DFT results

r2SCAN+U+rVV10 gives Cu3SiO4 (P4/n) a maximum magnetic moment on an individual atom of 0.69 μB, a magnetization of 0.00 T and an energy of the lowest non-ferromagnetic order relative to the ferromagnetic state of -3 meV per magnetic atom.
HSE06 hybrid DFT gives Rb2LiTlF6 (Fm-3m) a computed smallest direct band-gap energy Eg,dir of 5.50 eV and a bandgap calculated with spin–orbit coupling (SOC) of 5.48 eV.
r2SCAN+DMFT at 600 K with a fixed double counting gives Mn3CoP4 (Pm) a percentage of magnetic-ion-derived states at the poorer edge of the DMFT gap Eg, reported as 0 if Eg is zero or set by a wide band of 0.00 %.
r2SCAN+rVV10 predicts that the (001) facet of anti-Ruddlesden–Popper Ba4As2O (I4/mmm) has a valence band maximum below the vacuum level of 2.78 eV.